Formula & Space group & Theory & Compression modulus [GPa] \\
\hline
BaAg2SnS3Se & P1 & PET-MAD-S 1.6 (machine-learned potential) & 36 \\
Ir10CoNi & I4/mmm & PET-OMat-S (machine-learned potential) & 302 \\
SrBe2P2 & I4/mmm & PBEsol & 75 \\
RuIr3O8 & R-3 & PBEsol & 324 \\
Sc2RuNi & Fm-3m & PBEsol & 140 \\
MoWIrNi & Fmmm & HSE06 & 317 \\
ZrSn2S2Se4 & C2/m & PET-OMAD-S+D3(BJ) (machine-learned potential) & 42 \\
Au2In & I4/mcm & SevenNet-0 (machine-learned potential) & 80 \\
Sn3STe2 & Cm & PBEsol & 43 \\
AuPbBi & P3m1 & PBEsol & 38 \\
CdInAsS & R3m & PBEsol & 57 \\
ordered CsK0.5Rb0.5Se & P-4m2 & HSE03+SOC & 14 \\
MgSc2CSb & P4/mmm & SevenNet-0 (machine-learned potential) & 92 \\
Zr2As2O & C2/m & MACE-MPA-0 (machine-learned potential) & 64 \\
SrMg2AuGa & I4mm & PET-OMAD-S (machine-learned potential) & 46 \\
L12 AgCu3 & Pm-3m & PBEsol & 150 \\
Al2B4As3P3 & Cm & PET-OMat-S (machine-learned potential) & 104 \\
MoGeSi & I4mm & PBEsol & 198 \\
cadmium aluminate & Pnma & PBEsol & 208 \\
CsMg4Sb3 & P4/mmm & PBEsol & 23 \\
TiAuZnAl & F-43m & PBEsol & 134 \\
K2Ga2S2TeSe & Pm & PET-MAD-S 1.6 (machine-learned potential) & 13 \\
SrAl2P2 & R-3m & PBEsol+D3(BJ) & 70 \\
BeAg2SnS4 & I-4 & PET-OMat-S (machine-learned potential) & 60 \\